Simulation summary

| Crystal | Symmetry | Theory | Computed band gap [eV] |
|---|---|---|---|
| BaCaSr4 | P4/mmm | HSE06 hybrid DFT | 0.0 |